compound, space group, system, theory, remark, result
silicon carbodiimide nitride, #41, erbium substituting for carbon, r2SCAN, this charge state isn't settled, Bader charge of the Er atom in charge state -3 2.03 e; Bader charge of the Er atom in charge state -4 2.02 e
cubic magnesium zinc selenide MgZn3Se4, No. 215, "Er-on-Zn substitution (ErZn), ordered phase of the alloy", r2SCAN, -, Bader charge of the Er atom in charge state +1 1.87 e